Calculated properties

| compound | symmetry | method | fraction of the positive contribution to thermal expansion canceled by modes with negative Grüneisen parameters at 300 K (r2SCAN) [%] | α<sub>V</sub>/3 at 300 K (r2SCAN, full QHA) [×10⁻⁶ K⁻¹] |
|---|---|---|---|---|
| ScRhB<sub>2</sub>O<sub>6</sub> | R-3 | r2SCAN | 4 | 4.5 |